Calculated properties

According to r2SCAN+rVV10, Cl substituting for F (site 2 of 3) in CrF5 (C2/c) (1 in 30) (remark: doubtful) has a calculated widest gap near the Fermi level of 0.424 eV.
At the LAK level, tetragonal LiSrP (P4/nmm, #129) shows a calculated widest gap near the Fermi level of 1.440 eV and a calculated gap between filled and empty levels of 1.440 eV.
Experimentally, undoped MgTe (β, wurtzite, P63mc) has a band gap of 3.49 eV (direct). According to SCAN+rVV10, Re substituting for Mg in wurtzite MgTe (P63mc) (1 in 24) has a calculated widest gap near the Fermi level of 1.422 eV and a calculated gap between filled and empty levels of 1.422 eV.
At the HISS level, a neutral missing Te atom in a sheet of indium(II) telluride (36-atom host supercell) shows a calculated widest gap near the Fermi level of 1.131 eV and a calculated gap between filled and empty levels of 1.131 eV.